When Sr7Pb2V2N6 [C2/m] is calculated with r2SCAN+rVV10, the net magnetic moment μ is 0.00 μ_B/atom.
We ran r2SCAN+rVV10 on CsCl-type RhIn and found that its net magnetic moment μ is 0.00 μ_B/atom.